copper chromium vanadium sulfide CuCr4VS8 (Pmma), (010) facet by r2SCAN (remark: may be polar) -> surface energy per unit area 0.94 J/m2